{"compound": "Hf4GaS8 (hafnium gallium sulfide)", "space_group": "#216", "method": "DFT-PBEsol", "softest optical mode frequency at q = 0 (negative if unstable) [cm-1]": 71.03}
{"compound": "K2NaLaF6 (potassium sodium lanthanum fluoride)", "space_group": "#87", "system": "(001) in-plane biaxial strain of -0.75%", "method": "DFT-HSE06", "calculated direct gap Eg,dir [eV]": 8.372}
{"compound": "Ba2Bi2O5 (barium bismuth oxide)", "space_group": "#14", "method": "DFT-r2SCAN", "minimum first-shell distance around Ba [angstrom]": 2.580, "largest Ba–ligand distance in the first coordination shell [angstrom]": 3.203}
{"compound": "Nb2Ir3 intermetallic", "space_group": "#139", "method": "PET-OMat-S (machine-learned potential)", "cell volume per atom [Å³/atom]": 16.4}